First-principles data

At the a collision-limit estimate on r2SCAN-D4//PBE0-D3(BJ) level, the gas-phase reaction GeH2I2 → GeHI2 + H (remark: not checked against measurements) shows a log₁₀ of the upper-bound high-pressure-limit rate coefficient in s⁻¹ at 200 °C of -16.2, a log₁₀ of the upper-bound high-pressure-limit rate coefficient in s⁻¹ at 300 °C of -10.4 and a log₁₀ of the upper-bound high-pressure-limit rate coefficient in s⁻¹ at 400 °C of -6.3.